| compound | space group | theory | remark | net moment [μB/atom] |
|---|---|---|---|---|
| Gd2MgBe2Si2O10 | P21/c | r2SCAN meta-GGA | the magnetic order is undecided | 0.00 |
| Pd₆B | R-3, rhombohedral | r2SCAN meta-GGA | - | 0.00 |
| ScHf3TaC5 | R-3m | r2SCAN meta-GGA | - | 0.00 |
| Ag₂CsTe₂ | P4/nmm, tetragonal | r2SCAN meta-GGA | - | 0.00 |
| VSbO₅ | P2₁2₁2₁, orthorhombic | r2SCAN+rVV10 | - | 0.00 |
| TaBa₄N₄ | C2/c, monoclinic | r2SCAN meta-GGA | the magnetic order is undecided | 0.11 |
| BaGe₃O₇ | P2₁, monoclinic | HSE06 hybrid DFT | - | 0.00 |
| Cd₂Ba₆As₂S₅ | R-3m, rhombohedral | r2SCAN meta-GGA | - | 0.00 |